Simulation summary

DFT-PBEsol run on adsorbed Ag monomer on compressively strained Ti(0001) (3%, biaxial) (remark: a lower site may have been missed; the program warned about an electronic state; the clean slab's structure differs between functionals) finished: adatom–Ti bond length (shortest) at the most stable site = 2.66 Å, elevation above the unadsorbed surface's outermost atom at the energetically lowest site = 1.65 Å, size of the adatom's Hirshfeld spin moment at its lowest-energy binding site = 0.00 μB